decomposition of adsorbed C2H5 to adsorbed CH3 and adsorbed CH2 on Al/Ni-terminated NiAl(110) | harmonic transition-state theory on RPBE//rev-vdW-DF2 | log10 of the forward rate constant in s⁻¹ at 200 °C -4.2 | log10 of the forward rate constant in s⁻¹ at 300 °C -1.3 | log10 of the forward rate constant in s⁻¹ at 400 °C 0.7 | base-10 logarithm of the per-site reverse rate constant in s⁻¹ at 300 °C and unit coverages 7.8
N2O* → N2* + O* on Ru(0001) precovered with 7.9 CO/nm², in-plane cell area 1.02 nm² | harmonic transition-state theory on rev-vdW-DF2 (remark: this method missed its lab check on clean surfaces' barriers) | log10 of the forward rate constant in s⁻¹ at 200 °C 11.1 | log10 of the forward rate constant in s⁻¹ at 300 °C 11.5 | log10 of the forward rate constant in s⁻¹ at 400 °C 11.8 | base-10 logarithm of the per-site reverse rate constant in s⁻¹ at 300 °C and unit coverages -13.8 | log10 of the reactive uptake coefficient at 300 °C, excluding site blocking by the layer 0.0
fragmentation of adsorbed CH2CCH2 into CH2C and CH2 adspecies on Si-terminated t-WSi2(112) | harmonic transition-state theory on RPBE//rev-vdW-DF2 (remark: the surface itself rearranges) | log10 of the forward rate constant in s⁻¹ at 200 °C 3.6 | log10 of the forward rate constant in s⁻¹ at 300 °C 5.2 | log10 of the forward rate constant in s⁻¹ at 400 °C 6.3 | base-10 logarithm of the per-site reverse rate constant in s⁻¹ at 300 °C and unit coverages 6.6 | log10 of the fraction of gas-phase collisions with the surface that lead to reaction at 300 °C -2.1
formation of cyclo[CCCH2CHCHCCH2CH]* and H* from cyclo[CCCH2CHCHCHCH2CH]* on the Rh(211) facet | harmonic transition-state theory on r2SCAN+rVV10//rev-vdW-DF2 (remark: the same calculation in rev-vdW-DF2 missed its lab check on barriers; the slab's lower magnetic state isn't used) | log10 of the forward rate constant in s⁻¹ at 200 °C 4.3 | log10 of the forward rate constant in s⁻¹ at 300 °C 5.8 | log10 of the forward rate constant in s⁻¹ at 400 °C 6.9 | base-10 logarithm of the per-site reverse rate constant in s⁻¹ at 300 °C and unit coverages 6.9
surface reaction AlH2Cl_ads → AlHCl_ads + H_ads on single-crystal Mo(110) | harmonic transition-state theory on RPBE//rev-vdW-DF2 | log10 of the forward rate constant in s⁻¹ at 200 °C 12.6 | log10 of the forward rate constant in s⁻¹ at 300 °C 12.6 | log10 of the forward rate constant in s⁻¹ at 400 °C 12.6 | base-10 logarithm of the per-site reverse rate constant in s⁻¹ at 300 °C and unit coverages 10.0 | log10 of the fraction of gas-phase collisions with the surface that lead to reaction at 300 °C 0.0
Nb(CH3)* → Nb(CH2)* + H* on the Si-terminated NbSi2(10-12) surface | harmonic transition-state theory on optB88-vdW//rev-vdW-DF2 (remark: the same calculation in rev-vdW-DF2 missed its lab check on barriers; the barrier may be too low, as DFT didn't follow the whole path) | log10 of the forward rate constant in s⁻¹ at 200 °C -0.2 | log10 of the forward rate constant in s⁻¹ at 300 °C 1.8 | log10 of the forward rate constant in s⁻¹ at 400 °C 3.3 | base-10 logarithm of the per-site reverse rate constant in s⁻¹ at 300 °C and unit coverages 3.2
RuH2(PF3)* → RuH2* + PF3* on Al-terminated RuAl(100) | harmonic transition-state theory on RPBE//rev-vdW-DF2 | log10 of the forward rate constant in s⁻¹ at 200 °C -4.3 | log10 of the forward rate constant in s⁻¹ at 300 °C -1.1 | log10 of the forward rate constant in s⁻¹ at 400 °C 1.1
the reaction SiH2CH2CHCH2* → SiHCH2CHCH2* + H* on Ni-terminated δ-Ni2Si(100) (axes b < a < c) | harmonic transition-state theory on r2SCAN+rVV10//rev-vdW-DF2 (remark: the same calculation in rev-vdW-DF2 missed its lab check on barriers) | log10 of the forward rate constant in s⁻¹ at 200 °C 8.8 | log10 of the forward rate constant in s⁻¹ at 300 °C 9.7 | log10 of the forward rate constant in s⁻¹ at 400 °C 10.4 | base-10 logarithm of the per-site reverse rate constant in s⁻¹ at 300 °C and unit coverages 13.1
loss of one Cl ligand from Al(CH3CH(CH2)CH3)Cl2* to form Al(CH3CH(CH2)CH3)Cl* and Cl* on Al3Ta(110) with Al termination | harmonic transition-state theory on rev-vdW-DF2 (remark: this method missed its lab check on barriers) | log10 of the forward rate constant in s⁻¹ at 200 °C 7.6 | log10 of the forward rate constant in s⁻¹ at 300 °C 8.6 | log10 of the forward rate constant in s⁻¹ at 400 °C 9.3 | base-10 logarithm of the per-site reverse rate constant in s⁻¹ at 300 °C and unit coverages 11.9 | log10 of the fraction of gas-phase collisions with the surface that lead to reaction at 300 °C 0.0
SiH3Cl* → SiH3* + Cl* on the Si-terminated Mo5Si3(110) surface | harmonic transition-state theory on optB88-vdW//rev-vdW-DF2 (remark: the same calculation in rev-vdW-DF2 missed its lab check on barriers; a lower path, on which other bonds change too, may exist; it probably has a faster way to split) | log10 of the forward rate constant in s⁻¹ at 200 °C 1.5 | log10 of the forward rate constant in s⁻¹ at 300 °C 3.4 | log10 of the forward rate constant in s⁻¹ at 400 °C 4.8 | base-10 logarithm of the per-site reverse rate constant in s⁻¹ at 300 °C and unit coverages -4.4 | log10 of the fraction of gas-phase collisions with the surface that lead to reaction at 300 °C -2.8
reaction Mo(Cp)* + H* → Mo* + CpH* on Si-terminated Mo3Si(110) | harmonic transition-state theory on r2SCAN+rVV10//rev-vdW-DF2 (remark: the same calculation in rev-vdW-DF2 missed its lab check on barriers; a lower minimum lies just before the saddle; only an estimate, as no saddle converged) | lg(k_f/s⁻¹) at 200 °C, site-normalised, unit coverages -18.3 | lg(k_f/s⁻¹) at 300 °C, site-normalised, unit coverages -12.7 | lg(k_f/s⁻¹) at 400 °C, site-normalised, unit coverages -8.7
reaction Mo(N(CH3)2)2(NH2)* → Mo(N(CH3)2)(NH2)* + N(CH3)2* on Mo/N-terminated β-Mo2N(001) | harmonic transition-state theory on optB88-vdW//rev-vdW-DF2 (remark: the same calculation in rev-vdW-DF2 missed its lab check on barriers) | log10 of the forward rate constant in s⁻¹ at 200 °C 5.2 | log10 of the forward rate constant in s⁻¹ at 300 °C 6.2 | log10 of the forward rate constant in s⁻¹ at 400 °C 6.9 | base-10 logarithm of the per-site reverse rate constant in s⁻¹ at 300 °C and unit coverages 6.1
the reaction MoO2* → MoO* + O* on Si-terminated hexagonal MoSi2(10-11) | harmonic transition-state theory on r2SCAN+rVV10//rev-vdW-DF2 (remark: the same calculation in rev-vdW-DF2 missed its lab check on barriers) | log10 of the forward rate constant in s⁻¹ at 200 °C 3.0 | log10 of the forward rate constant in s⁻¹ at 300 °C 4.7 | log10 of the forward rate constant in s⁻¹ at 400 °C 5.9 | base-10 logarithm of the per-site reverse rate constant in s⁻¹ at 300 °C and unit coverages 7.5
surface reaction IrCl(CO)3* → Ir(CO)3* + Cl* on the Si-terminated IrSi(011) surface (axes b < a < c) | harmonic transition-state theory on r2SCAN+rVV10//rev-vdW-DF2 (remark: the same calculation in rev-vdW-DF2 missed its lab check on barriers; it probably has a faster way to split) | log10 of the forward rate constant in s⁻¹ at 200 °C 8.6 | log10 of the forward rate constant in s⁻¹ at 300 °C 9.1 | log10 of the forward rate constant in s⁻¹ at 400 °C 9.4 | base-10 logarithm of the per-site reverse rate constant in s⁻¹ at 300 °C and unit coverages 0.9 | log10 of the fraction of gas-phase collisions with the surface that lead to reaction at 300 °C 0.0
reaction Ta((CH3)3CN)(N(CH3)2)* → Ta(N(CH3)2)* + (CH3)3CN* on N-terminated ε-TaN(10-11) | harmonic transition-state theory on RPBE//rev-vdW-DF2 (remark: the saddle has no imaginary mode on a rigid slab) | log10 of the forward rate constant in s⁻¹ at 200 °C 3.4 | log10 of the forward rate constant in s⁻¹ at 300 °C 5.1 | log10 of the forward rate constant in s⁻¹ at 400 °C 6.4 | base-10 logarithm of the per-site reverse rate constant in s⁻¹ at 300 °C and unit coverages 3.2
SiClF2* dissociation into SiClF* and F* on the Si-terminated C49-TiSi2(021) surface (a < c < b) | harmonic transition-state theory on r2SCAN+rVV10//rev-vdW-DF2 (remark: the same calculation in rev-vdW-DF2 missed its lab check on barriers) | log10 of the forward rate constant in s⁻¹ at 200 °C 4.2 | log10 of the forward rate constant in s⁻¹ at 300 °C 5.7 | log10 of the forward rate constant in s⁻¹ at 400 °C 6.7 | base-10 logarithm of the per-site reverse rate constant in s⁻¹ at 300 °C and unit coverages 5.7
SiH3Cl(ads) → SiH3(ads) + Cl(ads) on CoSi2(111) (Si termination, Si precoverage 16.1 nm⁻²), in-plane cell area 1.12 nm² | harmonic transition-state theory on RPBE//rev-vdW-DF2 (remark: the reactant is unbound in this method, so this means little) | log10 of the forward rate constant in s⁻¹ at 200 °C 1.5 | log10 of the forward rate constant in s⁻¹ at 300 °C 3.3 | log10 of the forward rate constant in s⁻¹ at 400 °C 4.6
Ir(CH2CHCH2)(CO)3 + O → Ir(CH2CCH2)(CO)3 + OH reaction with all species adsorbed on Ir(211) | harmonic transition-state theory on optB88-vdW//rev-vdW-DF2 (remark: the same calculation in rev-vdW-DF2 missed its lab check on barriers; the barrier may be far too high, as the path may not begin at the reactant's lowest pose; probably too high; only an estimate, as no saddle converged) | lg(k_f/s⁻¹) at 200 °C, site-normalised, unit coverages 7.1 | lg(k_f/s⁻¹) at 300 °C, site-normalised, unit coverages 8.4 | lg(k_f/s⁻¹) at 400 °C, site-normalised, unit coverages 9.3 | base-10 logarithm of the per-site reverse rate constant in s⁻¹ at 300 °C and unit coverages 0.8
SiFCH3* → SiCH3* + F* on the Si-terminated TaSi2(10-12) surface | harmonic transition-state theory on r2SCAN+rVV10//rev-vdW-DF2 (remark: the same calculation in rev-vdW-DF2 missed its lab check on barriers; the surface itself rearranges) | log10 of the forward rate constant in s⁻¹ at 200 °C 9.5 | log10 of the forward rate constant in s⁻¹ at 300 °C 10.0 | log10 of the forward rate constant in s⁻¹ at 400 °C 10.4 | base-10 logarithm of the per-site reverse rate constant in s⁻¹ at 300 °C and unit coverages 7.1
reaction Al(Me-amd)* → Al* + Me-amd* on Ni(111), Me-amd: N,N'-dimethylacetamidinate | harmonic transition-state theory on rev-vdW-DF2 (remark: this method missed its lab check on barriers; DFT didn't follow the whole path) | log10 of the forward rate constant in s⁻¹ at 200 °C 0.2 | log10 of the forward rate constant in s⁻¹ at 300 °C 2.0 | log10 of the forward rate constant in s⁻¹ at 400 °C 3.2 | base-10 logarithm of the per-site reverse rate constant in s⁻¹ at 300 °C and unit coverages 11.0
scission of a ring bond in cyclo[CCHCHCCHCH]*, yielding CHCHCCHCHC*, on W(110) | harmonic transition-state theory on RPBE//rev-vdW-DF2 | log10 of the forward rate constant in s⁻¹ at 200 °C 5.6 | log10 of the forward rate constant in s⁻¹ at 300 °C 6.9 | log10 of the forward rate constant in s⁻¹ at 400 °C 7.8 | log10 of the reverse rate constant in s⁻¹ at 300 °C -6.2
Ti(NH)I* → Ti(NH)* + I* on N/Ti-terminated TiN(100) | harmonic transition-state theory on rev-vdW-DF2 (remark: this method missed its lab check on barriers) | log10 of the forward rate constant in s⁻¹ at 200 °C -0.7 | log10 of the forward rate constant in s⁻¹ at 300 °C 1.6 | log10 of the forward rate constant in s⁻¹ at 400 °C 3.2 | base-10 logarithm of the per-site reverse rate constant in s⁻¹ at 300 °C and unit coverages 12.3
SiH3F* → SiH3* + F* on Ni/Si-terminated NiSi(111) | harmonic transition-state theory on optB88-vdW//rev-vdW-DF2 (remark: the same calculation in rev-vdW-DF2 missed its lab check on barriers) | log10 of the forward rate constant in s⁻¹ at 200 °C 4.2 | log10 of the forward rate constant in s⁻¹ at 300 °C 5.5 | log10 of the forward rate constant in s⁻¹ at 400 °C 6.5 | base-10 logarithm of the per-site reverse rate constant in s⁻¹ at 300 °C and unit coverages -4.6 | log10 of the fraction of gas-phase collisions with the surface that lead to reaction at 300 °C -6.6
N(CH3)3* → CH3N(CH2)CH3* + H* on Al/Rh-terminated RhAl(110) | harmonic transition-state theory on optB88-vdW//rev-vdW-DF2 (remark: the same calculation in rev-vdW-DF2 missed its lab check on barriers) | log10 of the forward rate constant in s⁻¹ at 200 °C 4.0 | log10 of the forward rate constant in s⁻¹ at 300 °C 5.5 | log10 of the forward rate constant in s⁻¹ at 400 °C 6.5 | base-10 logarithm of the per-site reverse rate constant in s⁻¹ at 300 °C and unit coverages 5.6 | log10 of the fraction of gas-phase collisions with the surface that lead to reaction at 300 °C -2.1